Crystal, Case, Theory, Remark, ⁷¹Ga quadrupolar coupling constant C_Q [MHz]
low-density amorphous InGaZnO4 (5.53 g/cm³), "Ga atom (bonded to 5 O; 3.38 Å from the defect) at interstitial H (charge -1; as H on metal; nearest metals Zn at 1.8 Å, In at 1.9 Å, Ga at 2.6 Å, Zn at 2.7 Å and Ga at 3.4 Å)", HSE06 on r2SCAN geometries, such values missed their lab check; a learned potential made the glass; usually not the lowest form at this charge, -21.2